First-principles data

compound, case, theory, remark, result
"Mo single atom on pristine 1T-phase ZrS2 monolayer, free-standing", "adsorbed state, relaxed", r2SCAN+rVV10, this method missed its lab check, distance from the sheet's mid-plane 2.19 Å
interstitial F in the Ir(111) subsurface, "adsorbate density 10.3 F nm⁻² (6/cell), lowest-energy position of the weakest-bound atom for depths from 2.15 to 4.3 Å, remaining adsorbates on the surface", rev-vdW-DF2, -, vibrational frequency of F in the fixed host (lowest of three modes) 400 cm⁻¹; vibrational frequency of F in the fixed host (middle of three modes) 409 cm⁻¹; vibrational frequency of F in the fixed host (highest of three modes) 513 cm⁻¹
the second transition state in the aqueous cleavage of the Si-O bond of SiF3-OSi(CH3)3 (a cluster model of a silylated oxide or low-k film) by F⁻, "3 further explicit waters, etchant at 1 mol/L, associative path; at this point: Si-O forms", ωB97M-V/SMD//B3LYP-D4, -, Si-O Wiberg bond order (bond to the leaving group) 0.70; intrinsic atomic orbital charge on the central Si 2.02 e; intrinsic atomic orbital charge on the leaving O -1.02 e; Si-O Wiberg bond order (forming bond) 0.06
α-quartz SiO2, "(Hf_Si + H_i) complex, charge 0, spin 1/2, about C1 symmetry, nucleus: O with 1 Si at 1.60 Å and 1 Hf at 1.92 Å, 2.3 Å from the atom with the most spin", DD-PBE0 on HSE06 geometries, this charge is never the stable one, isotropic ¹⁷O hyperfine coupling a -41.0 MHz; axial ¹⁷O hyperfine coupling b (A∥ = a + 2b) -6.32 MHz; quadrupole coupling eQVzz/h of ¹⁷O -2.97 MHz; net spin on the atom (in its Voronoi cell) 0.036 electrons